Simulation summary

pristine Ru(0001), reaction Ru(chd)(CO)3 → C9H7O3Ru* + H* (by C-H scission; Ru(chd)(CO)3 = tricarbonyl(1,3-cyclohexadiene)ruthenium) at a full inhibitor layer of 3-hexyne (bound by hexyne → C6H9* + ½ H2; 3.2 per nm²), lateral cell area: 1.57 nm² by rev-vdW-DF2//r2SCAN+rVV10 (remark: not checked against measurements; a product has no bond to the surface, and might desorb; the inhibitors move aside, over an unknown barrier) => reaction energy from the separated reactants to the adsorbed products 0.69 eV
reaction C2H4* → 2 CH2* on Ni-terminated δ-Ni2Si(100) (axes b < a < c) by RPBE//rev-vdW-DF2 (remark: not checked against measurements) => reaction energy with each species adsorbed separately 1.13 eV
a-SiO$_2$ (4.1 OH/nm²), reaction O-H* + HfI4 → O-HfI3* + HI, lateral cell area: 1.45 nm² by optB88-vdW//r2SCAN+rVV10 (remark: not checked against measurements; one patch of a glass that a learned potential made; the slab has a lower form) => reaction energy from the separated reactants to the adsorbed products -1.01 eV, net reaction energy with reactants and products at infinite separation -0.64 eV, ΔE$_{des}$ (gaseous product) 0.37 eV
decomposition of surface-bound BH$_3$ to surface-bound BH$_2$ and H on Mo(110) with 2.9 coadsorbed (CH$_3$)$_3$CN per nm², simulation cell of 1.75 nm² in the surface plane by r2SCAN+rVV10//rev-vdW-DF2 (remark: not checked against measurements) => reaction energy with each species adsorbed separately -0.35 eV
mono-F-terminated Si(110), one F per top-layer Si, etch step (*Si)(*SiF)2SiF + F(g) → (*SiF)2SiF2 + *Si• (F• breaking the Si-Si back bond), lateral cell area of 1.25 nm² by RPBE//r2SCAN+rVV10 (remark: not checked against measurements) => ΔE$_{rxn}$ (separated reactants → product) -3.21 eV
monoclinic HfO$_2$(001) (aminated, bridging NH$_2$: 3.8 nm⁻², bridging OH: 3.8 nm⁻²), reaction aniline → NHPh* + H* (by N-H scission), lateral cell area: 1.06 nm² by rev-vdW-DF2//r2SCAN+rVV10 (remark: not checked against measurements; the slab has a lower form) => reaction energy from the separated reactants to the adsorbed products -0.33 eV
elementary step *AlH(Me-amd) → *AlH + *Me-amd on Ir(111), Me-amd: N,N'-dimethylacetamidinate by RPBE//rev-vdW-DF2 (remark: this method puts whole depositions too far uphill; a bond is so stretched that an adsorbate may be little more than its pieces) => reaction energy with each species adsorbed separately 1.26 eV
WHO2Cl* → WO2Cl* + H* on W(110) by RPBE//rev-vdW-DF2 (remark: this method puts whole depositions too far uphill) => reaction energy with each species adsorbed separately -0.57 eV
the reaction Rh(CH3C(O)CHC(CH2)O)(acac)* → Rh(acac)* + CH3C(O)CHC(CH2)O* on Rh(211), acac: acetylacetonate by rev-vdW-DF2 (remark: this method puts whole depositions too far uphill) => reaction energy with each species adsorbed separately -0.23 eV
Si$_{0.5}$Ge$_{0.5}$(100)-(2×1):Cl (1 Cl per dimer atom), reaction B2H6 → B2H5* + H*, lateral cell area: 1.22 nm² by HSE06-D3(BJ)//r2SCAN+rVV10 (remark: not checked against measurements; one random arrangement of the alloy) => reaction energy from the separated reactants to the adsorbed products 0.55 eV
Al(CH$_3$)$_2$Cl* + TiF$_4$* -> Al(CH$_3$)$_2$ClF* + TiF$_3$* on γ-TiAl(110) with Al termination by RPBE//rev-vdW-DF2 (remark: this method puts whole depositions too far uphill; may include the slab's own magnetism) => reaction energy with each species adsorbed separately 0.15 eV
C$_2$H$_5$* → CH$_3$* + CH$_2$* on Co/Si-terminated CoSi(100) by optB88-vdW//rev-vdW-DF2 (remark: not checked against measurements) => reaction energy with each species adsorbed separately 0.25 eV
bare TiSi$_2$(001) in the C54 phase, reaction MoO2Cl2 → MoOCl2* + O* at a full inhibitor layer of aniline (bound by aniline → C6H6N* + H*; 4.5 per nm²), lateral cell area: 1.57 nm² by rev-vdW-DF2//r2SCAN+rVV10 (remark: not checked against measurements; the slab has a lower form) => reaction energy from the separated reactants to the adsorbed products -0.63 eV
bare Cu(111), reaction HfCp(NMe2)3 → Hf(C5H5)(NMe2)2* + NMe2* (HfCp(NMe2)3 = (cyclopentadienyl)tris(dimethylamido)hafnium) at a full inhibitor layer of trichloro(propyl)silane (bound by Si(nPr)Cl3 → SiC3H7Cl2* + Cl*; 2.0 per nm²), 1.48 nm² cell by optB88-vdW//r2SCAN+rVV10 (remark: not checked against measurements; a product has no bond to the surface, and might desorb; other bonds change too; the inhibitors move aside, over an unknown barrier) => reaction energy from the separated reactants to the adsorbed products -0.49 eV
Ta(NH$_3$)F* → TaF* + NH$_3$* on the N-terminated ε-TaN(10$\bar{1}$1) surface by rev-vdW-DF2 (remark: this method puts whole depositions too far uphill) => reaction energy with each species adsorbed separately -0.39 eV